Computed values

Ta₄N₅ [I4/m], Li at an interstitial site
functional: PBEsol on r²SCAN geometries
remark: not checked against measurements
dissolution energy of Li, referenced to bulk Li: -1.26 eV

NiSi₂ [Fm3̄m], Au-on-Si substitution, rich limits set by the pure elements or spontaneous vacancies, ignoring other compounds
functional: PBEsol on r²SCAN geometries
remark: not checked against measurements
defect formation energy of dissolved Au, Ni-rich chemical potentials, bulk Au reference: -0.56 eV
defect formation energy of dissolved Au, Si-rich chemical potentials, bulk Au reference: 0.11 eV

RuTi [Pm3̄m], N at an interstitial site, most stable site, N next to 2 Ru and 4 Ti, N taken from NH3 with release of H2
functional: RPBE on rescaled r²SCAN geometries
remark: not checked against measurements
heat of solution without zero-point correction: 1.01 eV
solution energy E_sol with r²SCAN ZPE: 0.61 eV

ZrSi₂ [Cmcm], Mn-on-Zr substitution, rich limits set by the pure elements or spontaneous vacancies, ignoring other compounds
functional: PBEsol on r²SCAN geometries
remark: not checked against measurements
defect formation energy of dissolved Mn, Zr-rich chemical potentials, bulk Mn reference: 3.00 eV
defect formation energy of dissolved Mn, Si-rich chemical potentials, bulk Mn reference: 0.73 eV

Ta₂N [P3̄1m], Sb-on-N substitution, the lowest of the inequivalent sites
functional: PBEsol on r²SCAN geometries
remark: not checked against measurements
Sb impurity formation energy, referenced to bulk Sb and N₂: 10.16 eV

TaB₂ [P6/mmm], Cl at a vacancy trap on the B sublattice, Cl next to 1 B, including the vacancy's formation, Cl taken from HCl with release of H2, removed B referred to the pure element
functional: r2SCAN
remark: not checked against measurements; the real crystal is probably full of vacancies, unlike this ideal one
heat of solution without zero-point correction: 9.11 eV
ZPE-corrected solution energy: 9.12 eV

RuSi [Pm3̄m], Be-on-Si substitution
functional: optB86b-vdW on r²SCAN geometries
remark: not checked against measurements; may not be converged with the cell's size
defect formation energy of dissolved Be, chemical potentials fixed by bulk Be and bulk Si: -0.36 eV

NbB2 [P6/mmm], interstitial Os
functional: optB86b-vdW on r²SCAN geometries
remark: not checked against measurements; it pushes an atom of B off its site
dissolution energy of Os, referenced to bulk Os: 7.42 eV